Computed values

| Compound | Symmetry | System | Theory | Remark | Result |
|---|---|---|---|---|---|
| the gas-phase dissociative electron attachment e⁻ + HfF2(OH)2 → HfF2(OH) + OH⁻ | - | - | r2SCAN-D4//ωB97X-D3(BJ) | not checked against measurements | thermochemical threshold energy at 0 K 3.99 eV |
| H2* + Cl* → HCl* + H* on CoSi2 (110), mixed Co–Si terminated surface | - | - | optB88-vdW//rev-vdW-DF2 | the same calculation in rev-vdW-DF2 missed its lab check | activation barrier from the separately adsorbed reactants 1.17 eV |
| a-InGaO (In:Ga = 1:2) | - | O atom (bonded to 3 Ga; 2.41 Å from the defect) at an O vacancy holding one H (charge +1; as H on metal; the missing O was bonded to 4 Ga; nearest metals Ga at 1.8 Å, Ga at 2.0 Å, Ga at 2.2 Å, Ga at 2.2 Å and Ga at 3.3 Å) | LAK on r2SCAN geometries | such values missed their lab check; a learned potential made the glass | quadrupole coupling C_Q of ¹⁷O 4.66 MHz |
| α-AlF3(01-12) at its fivefold site | - | ligand transfer F* + AlCl3 → Cl* + AlFCl2, which hands Cl to a top Al atom (originally bonded to 5 F), 1.92 nm² cell | RPBE//r2SCAN+rVV10 | r2SCAN+rVV10 missed its lab check on barriers; no saddle was found; the ligand ends on another atom | activation barrier (from the adsorbed state) 1.27 eV |
| wurtzite AlN | - | Si substituting for Al paired with B substituting for Al, lowest-energy structure taken separately for each charge | DFT (r2SCAN) | not checked against measurements | lowest principal value of the elastic dipole (positive if it expands the crystal) (charge +1, Fermi level at the valence band top) -20.6 eV; middle principal value of the elastic dipole (positive if it expands the crystal) (charge +1, Fermi level at the valence band top) -14.2 eV; highest principal value of the elastic dipole (positive if it expands the crystal) (charge +1, Fermi level at the valence band top) -6.5 eV |
| amorphous SiO2 surface bearing 4.1 OH groups per nm² | - | reaction Mo(CO)6 → Mo(CO)5* + CO at a full inhibitor layer of acetic acid (bound by AcOH + OH* → C2H3O2* + H2O; 3.4 per nm²), 10 Pa gas pressure, 1.45 nm² cell | transition-state theory on rev-vdW-DF2//r2SCAN+rVV10 | not checked against measurements; one patch of a glass that a learned potential made; the slab has a lower form; with estimated vibrations | log10 of the rate constant of the reaction from the adsorbed state in s⁻¹ (250 °C) -2.0 |
| AlH3(NMe3) adsorbed on bare Mo(110) | - | undissociated, 0.89 molecules/nm² | vdW-DF2 | the same calculation in r2SCAN+rVV10 missed its lab check; at best metastable, as a reacted form is lower in r2SCAN+rVV10 | adsorption energy (negative if bound) -2.41 eV |
| N in place of one Cu atom in the top plane of the Cu(111) surface | - | N relaxes off the site | RPBE on rescaled rev-vdW-DF2 geometries | the same calculation in rev-vdW-DF2 missed its lab check on pure metals | substitution energy (N taken from gaseous NH3 minus 3/2 H2, Cu returned to solid Cu) 3.19 eV; segregation energy (from the like site 4.1 Å deep, negative if this site is favored) -0.57 eV |
| clean tungsten (110) surface | - | reaction Mo(CO)6 → Mo(CO)5* + CO* at a full inhibitor layer of trichloro(propyl)silane (bound by Si(nPr)Cl3 → SiC3H7* + 3 Cl*; 1.3 per nm²), less one molecule per cell,, 10 Pa gas pressure, 1.48 nm² cell | transition-state theory on rev-vdW-DF2//r2SCAN+rVV10 | not checked against measurements; from a constrained structure, not a true saddle; with estimated vibrations | log10 of the net rate per site in s⁻¹, ignoring competing reactions (150 °C) 4.1; log10 of the net rate per site in s⁻¹, ignoring competing reactions (250 °C) 3.7; log10 of the net rate per site in s⁻¹, ignoring competing reactions (350 °C) 3.2 |
| gas-phase reaction Al(dmap)(CH3)2 → Al(dmap)(CH3) + CH3 | - | dmap: 1-dimethylamino-2-propoxide | r2SCAN+rVV10//PBE0-D3(BJ) | not checked against measurements | reaction enthalpy at 298 K 335.3 kJ/mol |
| diamond cubic Si | Fd-3m | Cu interstitial paired with substitutional Zn, lowest-energy structure taken separately for each charge | DD-r2SCAN | the spin is unsure | relaxation volume (charge +1, Fermi level at the valence band top) 7.8 Å³; relaxation volume (charge +1, Fermi level at the conduction band bottom) 5.1 Å³; slope of the formation energy with tensile biaxial strain in the (001) plane (charge +1, Fermi level at the valence band top) -61 meV/%; slope of the formation energy with tensile strain under uniaxial stress along [110] (charge +1, Fermi level at the valence band top, minimum over orientations) -63 meV/%; slope of the formation energy with tensile strain under uniaxial stress along [110] (charge +1, Fermi level at the valence band top, maximum over orientations) 6 meV/% |
| the gas-phase ion-pair formation e⁻ + GeCl2Br2 → GeClBr2⁺ + Cl⁻ + e⁻ | - | - | PBE0-D3(BJ)//ωB97X-D3(BJ) | not checked against measurements | thermochemical threshold energy at 0 K 8.36 eV |
| dissociation of adsorbed SiBr3N(CH3)2 into SiBr2N(CH3)2* and Br* on Si-terminated C54 TiSi2(111) | - | - | rev-vdW-DF2 | - | Si-Br distance in the transition state (breaking bond) 2.58 Å; magnitude of the transition state's imaginary frequency (rigid slab) 53 cm-1; net Bader charge on the adsorbate in the transition state -0.31 e; zero-point correction to the forward barrier -0.06 eV |
| gas-phase dissociative electron attachment e⁻ + WCpH → WH⁻ + Cp | - | - | B2GP-PLYP-D3(BJ)//ωB97X-D3(BJ) | not checked against measurements; spin-contaminated | thermochemical threshold energy at 0 K 3.62 eV |
| Zr5CdPb3 | P63/mcm | DFT-r2SCAN optimised crystal structure | r2SCAN+SOC + Boltzmann transport with a constant mean free path | the same calculation in r2SCAN missed its lab check; so anisotropic that a polycrystal's value can lie far from the mean | ordinary weak-field Hall coefficient at 295 K (negative if electron-like) (field along a) -5.37 ×10⁻¹⁰ m³/C; ordinary weak-field Hall coefficient at 295 K (negative if electron-like) (field along c) 14.9 ×10⁻¹⁰ m³/C; ordinary weak-field Hall coefficient at 295 K (negative if electron-like) (averaged over directions) 1.37 ×10⁻¹⁰ m³/C |
| clean ruthenium (0001) surface | - | reaction HCOOH → O2CH* + H* (by O-H scission), 10 Pa gas pressure, 1.01 nm² cell | transition-state theory on rev-vdW-DF2//r2SCAN+rVV10 | this method missed its lab check on sticking probabilities; assumes that the H is carried off; with estimated vibrations | log10 of the net rate per site in s⁻¹, ignoring competing reactions (150 °C) 4.6; log10 of the net rate per site in s⁻¹, ignoring competing reactions (250 °C) 4.5; log10 of the net rate per site in s⁻¹, ignoring competing reactions (350 °C) 4.5; log10 of the net rate per site in s⁻¹, ignoring competing reactions (450 °C) 4.4 |
| amorphous phase of In-Ga-Zn-O with 5:1:6 cation stoichiometry | - | O atom (bonded to 2 In, 1 Ga and 1 Zn; to 1 In, 1 Ga and 1 Zn without the defect; 3.65 Å from the defect) at an O vacancy holding one H (charge -1; as H on metal; the missing O was bonded to 1 In, 1 Ga and 1 Zn; nearest metals Ga at 1.6 Å, In at 2.2 Å, Zn at 2.9 Å, In at 3.3 Å and In at 3.5 Å) | DFT (r2SCAN) | such values missed their lab check; a learned potential made the glass; it may ionize in a larger cell; metals trap two of the electrons, and in HSE06 such forms are almost never as stable as charge +1 | quadrupole coupling C_Q of ¹⁷O 3.83 MHz; field-gradient asymmetry η 0.64 |
| BN | F-43m | tensile loading in the [111] direction, uniaxial stress state | DFT (r2SCAN) | - | volume change (at 1% tensile strain) 0.9 %; volume change (at 2.5% tensile strain) 2.2 %; volume change (at 5% tensile strain) 4.3 %; volume change (at 7.5% tensile strain) 6.5 %; volume change (at 8.8% tensile strain) 7.5 %; volume change (at 9.5% tensile strain) 8.2 % |
| V_O + 2 H near the a-HfO2/a-InGaZnO4 interface | - | d_int = 2.4 Å (in a-InGaZnO4, from interface #1) | DFT (r2SCAN) | one site in one model; includes a wider rearrangement of the stack; a lower structure may be missing; the passivant doesn't stay bonded at the defect; not checked against measurements | passivation reaction energy (negative if exothermic) exchanging atoms with H2 molecules (Fermi level at mid-gap of amorphous InGaZnO4) -3.20 eV |
| gaseous GaF(OH)2 | - | name: fluorodihydroxogallium | ωB97M-V//ωB97X-D3(BJ) | - | O 2p share of the orbital emptied by vertical ionization 99 %; root-mean-square radius of the orbital emptied by vertical ionization 1.8 Å |
| acid ionization [ZrCl2(OH)2(H2O)2](aq) ⇌ H⁺(aq) + [ZrCl2(OH)3(H2O)]⁻(aq) | - | - | PBE0-D3(BJ)/SMD//B3LYP-D4 with 12 explicit outer waters | the same calculation in ωB97M-V/SMD missed its lab check; the method's mean absolute error on like measurements is 2.2 log units | pKa at 25 °C 1.9 |
| sudburyite (PdSb) | P63/mmc | r2SCAN structure | r2SCAN + Boltzmann transport with a constant relaxation time | this method missed its lab check on Hall coefficients for a constant mean free path | ordinary weak-field Hall coefficient at 295 K (negative if electron-like) (field along a) 0.050 ×10⁻¹⁰ m³/C; ordinary weak-field Hall coefficient at 295 K (negative if electron-like) (field along c) -1.13 ×10⁻¹⁰ m³/C; ordinary weak-field Hall coefficient at 295 K (negative if electron-like) (averaged over directions) -0.344 ×10⁻¹⁰ m³/C |
| amorphous In-Ga-Zn oxide (In:Ga:Zn = 1:3:6) | - | O atom (neighbours Ga at 1.86 Å (which has 4 O), Ga at 1.87 Å (3 O), Zn at 2.10 Å (5 O); 3.18 Å from the defect) at an O vacancy (charge +1; the missing O was bonded to 2 Ga and 1 Zn; nearest metals Ga at 1.7 Å, Zn at 2.6 Å, Zn at 3.1 Å, Ga at 3.2 Å and Zn at 3.5 Å) | DFT (r2SCAN) | not checked against measurements; a learned potential made the glass; this form is never the stable one in HSE06 | isotropic ¹⁷O hyperfine coupling -72.3 MHz; principal ¹⁷O hyperfine value (smallest in size) -63.2 MHz; principal ¹⁷O hyperfine value (middle in size) -63.4 MHz; principal ¹⁷O hyperfine value (largest in size) -90.3 MHz |
| hydrogenated amorphous SiCN with 21 atomic percent hydrogen (simulated as Si46N32C26H28) | - | one NH3 molecule, passing through a ring of 11 Si, 5 C and 6 N at one periodic cell's bottleneck, centred 1.79 Å from the nearest atom of the undisturbed structure, closest contact 1.85 Å between H of the gas and N of the glass | r2SCAN+rVV10 | the glass is a bond-switching model; for the intact gas, which may also react with the glass | length of the hop over the barrier 6.0 Å; largest net move of an atom of the glass in the hop over the barrier 1.2 Å; barrier of that single hop from its shallower side (at coarser settings) 1.66 eV; barrier of that single hop from its deeper side (at coarser settings) 2.04 eV |
| amorphous HfO2 surface bearing 6.7 OH groups per nm² | - | reaction O-[C5H13O2Si]* + Ru(EtCp)2 → O-Ru(EtCp)* + [C5H13O2Si]EtCp* (Ru(EtCp)2 = bis(ethylcyclopentadienyl)ruthenium) at a full inhibitor layer of trimethoxy(propyl)silane (bound by Si(nPr)(OMe)3 + H* → SiC5H13O2* + CH4O; 2.5 per nm²), less one molecule per cell,, cell footprint 1.19 nm² | r2SCAN+rVV10 | not checked against measurements; from a constrained structure, not a true saddle; one patch of a glass that a learned potential made | transition-state energy (relative to the separated reactants) 4.75 eV; activation barrier (from the adsorbed state) 5.77 eV |
| the gas-phase reaction Zn(C2H5)(acac) → ZnH(acac) + C2H4 | - | acac: acetylacetonate | rev-vdW-DF2//PBE0-D3(BJ) | the same calculation in ωB97M-V missed its lab check on main-group barriers | activation enthalpy at 298 K (one step) 185.2 kJ/mol |
| hydroxylated m-ZrO2(-111) slab carrying 4.5 bridging OH per nm² | - | reaction O-H* + MoCl5 → O-MoCl4* + HCl at a full inhibitor layer of aniline (bound by aniline + OH* → C6H6N* + H2O; 2.3 per nm²), less one molecule per cell,, cell footprint 1.33 nm² | r2SCAN+rVV10 | not checked against measurements; its electronic state is in doubt | transition-state energy (relative to the separated reactants) -2.01 eV; activation barrier (from the adsorbed state) 0.68 eV; shift of the transition-state energy by the inhibitor (inhibited less uninhibited surface, each at its best site) 0.08 eV |
| amorphous phase of In-Ga-Zn-O with 1:3:2 cation stoichiometry | - | O atom (bonded to 1 In, 1 Ga and 1 Zn at 1.81 to 2.04 Å), quenched structure 1, no defects | r2SCAN with semicore states | such values missed their lab check; a learned potential made the glass | quadrupole coupling C_Q of ¹⁷O 4.48 MHz |
| Zr on W's site beside an adatom of H in free-standing monolayer 2H-WSe2 | - | - | hybrid DFT (HSE06) | the same atoms are lower as another defect; such sites, shapes and spins missed their lab check | distance from the Zr atom to its nearest neighbour, H (charge 0) 2.04 Å; Bader charge of the Zr atom (charge 0) 1.75 e; distance from the H atom to its nearest neighbour, Se (charge 0) 1.59 Å; Bader charge of the H atom (charge 0) -0.09 e; net spin moment (charge -1) 0.0 μB; distance from the Zr atom to its nearest neighbour, H (charge -1) 2.02 Å |
| free pair of neutral calcium and cadmium atoms | - | lowest-energy state found, with respect to the isolated atoms | scalar-relativistic r2SCAN | not checked against measurements | interaction energy (3.25 Å apart) -0.086 eV |
| ZnO (wurtzite), Mg content 75% of cation sites | - | single-domain, fully relaxed Mg36Zn12O48 supercell, one special quasi-random structure | r2SCAN+rVV10 | not checked against measurements | elastic constant C11 205 GPa; elastic constant C12 113 GPa; elastic constant C13 103 GPa; elastic constant C33 154 GPa; elastic constant C44 54 GPa |
| the aqueous cleavage of the Ti-N bond of Ti(NH2)3-NHTi(NH2)3 (a cluster model of a nitrogen-rich nitride of Ti) by HF with H3O⁺ | - | 3 further explicit waters, etchant at 1 mol/L, its parts already together, a path on which the metal first binds the new group | LC-ωPBE-D3(BJ)/SMD//B3LYP-D4 | this method missed its lab check; the vibrations don't confirm a saddle; a lower path may exist; the metal has fewer neighbors than in many solids, so may react far more easily than its film; the metal may hold too few waters; ωB97M-V's barriers on metals are below measured ones; forms with a further bridge, which can be much lower, were left out | Gibbs energy barrier at 25 °C (largest rise from the reactants or any minimum reached first) 133.7 kJ/mol; log10 of the Eyring rate per bond in s⁻¹ (25 °C, 1 mol/L of preassociated etchant) -10.6 |